Computed values

Task: estimate the ωB97M-V without VV10//ωB97X-D3(BJ) result for gaseous CoCl(CO)3 (name: tricarbonylchlorocobalt) (remark: a ground state's spin is unsure).
Answer: total dipole moment 4.41 D

Q: What does ωB97M-V/SMD//B3LYP-D4 give for the wet-etch step in which aqueous F⁻ together with NH4⁺ breaks the Si-O bond of Si(OSiH3)F2-OSiH3 (cluster model for SiO2) (3 more waters included explicitly, 1 mol dm⁻³ etchant with its components already associated, proceeds associatively) (remark: this method missed its lab check)?
A: The Gibbs free energy of activation ΔG‡ at 25 °C for the greatest climb from the reactants or any previously reached minimum is 51.1 kJ/mol and the log10 k (Eyring, per bond, k in s⁻¹, 25 °C, 1 M preassociated etchant) is 3.8.

Q: What does r2SCAN give for a Ga atom (bonded to 4 O; to 5 O without the defect; 2.27 Å from the defect) at an O vacancy holding one H (charge -1; as H on metal; the missing O was bonded to 1 In, 2 Ga and 1 Zn; nearest metals Zn at 1.6 Å, In at 2.0 Å, Ga at 2.3 Å, In at 3.2 Å and Ga at 3.4 Å) in InGaZnO4 in a low-density amorphous state at 5.24 g/cm³ (remark: not checked against measurements; a learned potential made the glass; it may ionize in a larger cell; metals trap two of the electrons, and in HSE06 such forms are almost never as stable as charge +1; without the cell's charged background, about 0.2 eV higher per unit of positive charge; with the core hole its sign may differ)?
A: The initial-state ΔBE(Ga 1s) vs. the Ga mean in the defect-free film is -0.10 eV and the defect-induced initial-state shift in the Ga 1s binding energy of the same atom is 0.47 eV.

Task: estimate the r²SCAN+rVV10 result for one N2 molecule in HfO2 (amorphous) (remark: not checked against measurements; a learned potential made the glass; for the intact gas, which may also react with the glass).
Answer: insertion energy at the most favorable site (from the gas phase, negative when bound, median across 5 cells) 1.33 eV and ZPE-corrected solution energy at the most stable site (relative to the free gas, negative if bound, median of 5 cells) 1.41 eV

Task: estimate the LAK on r²SCAN geometries result for an In atom (bonded to 6 O; 3.75 Å from the defect) at an O vacancy holding one H (charge -1; as H on metal; the missing O was bonded to 4 In; nearest metals In at 1.9 Å, In at 2.2 Å, In at 2.3 Å, In at 2.7 Å and Zn at 2.9 Å) in amorphous In-Zn oxide (In:Zn = 1:2) (remark: such values missed their lab check, which had only other elements; a learned potential made the glass; it may ionize in a larger cell; metals trap two of the electrons, and in HSE06 such forms are almost never as stable as charge +1).
Answer: ¹¹⁵In NMR quadrupolar coupling parameter C_Q -89 MHz

Task: estimate the RPBE result for a near-interface Si dangling bond with three O neighbours in SiO2 on the polar 4H-SiC surfaces (4.6 Å into the amorphous SiO2 from interface 1, the Si face, (0001), of 4H-SiC against SiO2, total charge 0, reaction: Si• + HF → Si-F + H) (remark: one path at one site in one model; the released atom ends up bonded, not free; an end point may not be fully relaxed; the reactants have a lower arrangement; not checked against measurements).
Answer: energy change from the isolated neutral dangling bond and gaseous HF to the initial state 0.07 eV

Task: estimate the harmonic transition-state theory on rev-vdW-DF2 result for the dissociation step *CH2NC → *CH2 + *CN on the (110) facet of Mo (remark: this method missed its lab check on barriers).
Answer: decadic logarithm of the forward rate coefficient in s⁻¹ at 200 °C 6.9, decadic logarithm of the forward rate coefficient in s⁻¹ at 300 °C 8.0, decadic logarithm of the forward rate coefficient in s⁻¹ at 400 °C 8.8 and log10 of the reverse rate constant in s⁻¹ at 300 °C, per site at unit coverages -4.1

Q: What does PBEsol ΔSCF on HSE06 geometries give for an O atom (bonded to 3 Hf at 2.05 to 2.19 Å; 5.4 Å from the defect's centre; 4.1 Å into the amorphous HfO2 from the interface) at an O vacancy with added 2 F (charge 0; 0.8 Å into the amorphous HfO2 from the interface) in a stack of HfO2 on InGaZnO4 (both amorphous) (remark: atoms' shifts narrowly missed their lab check; one small model of the interface; includes a wider rearrangement of the stack; atoms move off their sites; the band offset between the layers probably has the wrong sign)?
A: The oxygen 1s binding energy minus its average over the interior of the amorphous InGaZnO4 lacking the defect is -1.10 eV, the O 1s binding energy shift due to initial-state effects, relative to the line averaged over the interior of the amorphous InGaZnO4 before the defect is introduced is -1.30 eV and the final-state contribution to the O 1s core-level shift relative to the mean line inside defect-free amorphous InGaZnO4 is 0.20 eV.

Task: estimate the PBE0-D3(BJ)/SMD//B3LYP-D4 with 12 explicit outer waters result for the formation of [Ga(CHO2)(H2O)5]²⁺ from [Ga(H2O)6]³⁺ and CHO2⁻ in aqueous solution with release of H2O (ligand, in any protonation state: formate) (remark: the same calculation in ωB97M-V/SMD missed its lab check; the method's mean absolute error on like measurements is 2.2 log units).
Answer: log stability constant (log₁₀ K) at 25 °C 3.4

Q: What does PBE0-D3(BJ) give for the gas-phase reaction Si(GeH3)F3 → SiF3 + GeH3?
A: The Si-Ge internuclear distance to the outgoing ligand in the undissociated reactant is 2.355 Å, the overall Wiberg-Mayer bond order between the leaving ligand and the rest of the complex is 0.91, the k_rel (relaxed force constant) of the bond undergoing dissociation is 173 N/m, the Bader charge of the leaving ligand in the reactant is 0.07 e and the electronic bond dissociation energy without fragment relaxation is 331 kJ/mol.

Task: estimate the RPBE on r²SCAN+rVV10 geometries result for a single Li atom on freestanding graphene with a four-atom vacancy (one C atom and its three neighbours missing) (remark: the same calculation in r2SCAN+rVV10 missed its lab check).
Answer: Eb at the lowest-energy site, relative to the free atom (positive = bound) 2.46 eV, penetration transition-state energy vs. free atom -2.33 eV, ΔE_min (ref. adatom on pristine sheet) -1.43 eV and ΔETS for passing through the sheet (ref. adatom on pristine sheet) -1.30 eV

Q: What does r2SCAN give for an O atom (bonded to 1 In, 1 Ga and 2 Zn; 3.11 Å from the defect) at an O vacancy (charge 0; the missing O was bonded to 2 Ga and 1 Zn; nearest metals Ga at 1.3 Å, Ga at 1.3 Å, Zn at 3.0 Å, Zn at 3.0 Å and Zn at 3.5 Å) in amorphous phase of In-Ga-Zn-O with 1:3:6 cation stoichiometry (remark: such values missed their lab check; a learned potential made the glass; includes a lasting rearrangement of the glass)?
A: The ¹⁷O QCC (C_Q) is -2.69 MHz and the asymmetry parameter of the nuclear quadrupole interaction is 0.53.

Q: What does PBE0-D3(BJ)//ωB97X-D3(BJ) give for the gas-phase abstraction Nb(CH3O)5 + H → Nb(CH3O)4(HCHO) + H2 (remark: the same calculation in ωB97M-V missed its lab check on transition metals' reaction enthalpies)?
A: The ΔH_rxn at 298 K is -45.4 kJ/mol.

Task: estimate the HSE06 on r²SCAN+rVV10 geometries result for WSe2 (4 ML, layer sequence AbA BcB AbA BcB) (stacking order: bottom → top, anions: uppercase) (remark: not checked against measurements).
Answer: mean electrostatic potential at the atomic positions in layer 2 referenced to that in layer 1 (bottom layer counted first) -35.6 mV, mean electrostatic potential at the atomic positions in layer 3 referenced to that in layer 2 (bottom layer counted first) 43.3 mV and mean electrostatic potential at the atomic positions in layer 4 referenced to that in layer 3 (bottom layer counted first) -50.8 mV

Task: estimate the ωB97M-V//r²SCAN+rVV10 result for the etch reaction CoCl2(s) + 2 NH3(g) → CoCl2(NH3)2(g) of bulk solid phase of CoCl2 (R-3m) (remark: only r2SCAN+rVV10 has a lab check's verdict; another spin state is close in energy).
Answer: ΔE_rxn per atom removed (overall reaction) 0.10 eV

Task: estimate the transition-state theory on optB88-vdW//r²SCAN+rVV10 result for butanethiol adsorbed on H-capped silicon (100)-(2×1) surface, one H on each atom of the dimers (A = 1.18 nm², P = 10 Pa) (remark: not checked against measurements).
Answer: log10 of the equilibrium fractional coverage by the intact molecule at 250 °C, ignoring reactions -8.3